[HSE] BaZnO2 (barium zincate) (Pnma, orthorhombic), (100) slab, t_film = 11.9 Å: surface energy = 0.94 J/m2
[GGA-PBEsol] Hf5PtZn4 (P4/mmm, tetragonal): bulk modulus = 138 GPa
[PET-OMAD-S+D3(BJ) (machine-learned potential)] Li4ZnN2 (R-3m), (11-20) surface, 7.2 Å film: surface energy = 1.34 J/m2
[HISS] V8N (P42/mnm, tetragonal): calculated band gap = 0.00 eV
[EAM (force field)] TaMo6 (I4/mmm, tetragonal) (remark: without LO-TO splitting): top optical phonon = 241 cm-1
[GGA-PBEsol] MnFe3Au8Zn4 (Pm-3m, cubic): net moment = 0.78 μB/atom
[r²SCAN+D3(BJ)] AlPSe3 (R3, rhombohedral), atomically thin sheet, 1 layer thick: calculated smallest direct gap = 1.409 eV
[r²SCAN] Y6ZnTe3S2 (C2/m, monoclinic), Te_i (q = 0), 36-atom cell, chemical potentials of the pure elements (remark: doubtful: a label or description may not fit the structure that was computed): defect formation energy = 1.27 eV
[r²SCAN] Co2PtTe4 (I41/amd, tetragonal): density of states within about 0.4 eV of the Fermi level = 0.409 states/eV per atom
[r²SCAN] Rh5Pt7 (C2/m, monoclinic), Ir_Pt (next to 6 Pt and 6 Rh), 1 in every 21 substituted: density of states within about 0.4 eV of the Fermi level = 1.506 states/eV per atom
[r²SCAN] Ba3Cu2Fe2O5Se2 (Fmmm, orthorhombic), Zn_Cu, 1 in every 4 substituted (remark: not the ground state): substitution energy = -0.51 eV
[r²SCAN] body-centered tetragonal gallium, (110) slab, t_film = 9.9 Å: surface energy = 0.59 J/m2; vs expt.: Ga (Cmce): mean surface energy 0.77 J/m² (293 K)